compound	system	theory	remark	adsorption energy E_ads (negative = exothermic) [eV]
aniline adsorbed on amorphous SiO2 with 4.1 F per nm²	molecularly adsorbed at 0.69 per nm²	rev-vdW-DF2//r2SCAN+rVV10	not checked against measurements; one small patch, and a learned potential made the glass; the surface is metastable, as it has a lower form	-0.59